DFT results

compound & case & functional & isotropic hyperfine parameter A$_{iso}$ of ¹⁴N [MHz] & ¹⁴N anisotropic hyperfine constant b (A∥ = a + 2b) [MHz] & ¹⁴N nuclear quadrupole coupling constant [MHz] & EFG asymmetry (V$_{xx}$ − V$_{yy}$)/V$_{zz}$ & N↑ − N↓ in the atom's Voronoi cell [electrons] & PAW-sphere s spin population of the atom [electrons] \\
\hline
wurtzite aluminum nitride & complex of a Ge-for-Al substitution and a Zr-for-Al substitution (GeAl–ZrAl), charge -1, spin 1/2, about Cs symmetry, nucleus: N with 3 Al at 1.86 to 1.90 Å and 1 Ge at 2.00 Å, 2.95 Å from the atom with the most spin & HSE & 1.42 & 0.93 & 0.90 & 0.29 & 0.028 & 0.001 \\